First-principles data

formula	symmetry	system	theory	remark	result
rutile GeO2	P42/mnm	Mo on Ge's site	DD-RSH-CAM	-	no-phonon line energy for hole trapping by the defect in charge state 0 3.08 eV; dFC (hole capture, initial charge state 0) 0.91 eV; mean phonon energy Eph for capture of a hole by the 0 charge state 96 meV; lower bound to the Huang-Rhys S factor for hole capture at a centre in charge state 0 9.5; classical barrier for nonradiative hole capture in charge state 0 1.30 eV; emission peak energy for radiative hole capture in charge state 0 2.17 eV
rutile TiO2 with 1 Ti replaced by Ge in a supercell of 8 formula units	-	monodomain epitaxial (110) film, misfit strain 0%, C2/m symmetry, a ≤ b in the ideal rutile setting, at 0 K and constant strain	LDA	the same calculation in r2SCAN+rVV10 missed its lab check; for one orientation of the dopants; undoped rutile TiO2 comes out much too soft	minimum principal static relative permittivity 124; principal static dielectric constant ε2 (ε1 ≤ ε2 ≤ ε3) 129; static dielectric constant εs (largest principal component) 151